Computed values

Formula, Method, Remark, Enthalpy of dissociation at 298 K [kJ mol⁻¹]
gas-phase reaction [RhCl(CO)2]2 → 2 RhCl(CO)2, r²SCAN-D4//PBE0-D3(BJ), not checked against measurements, 242.0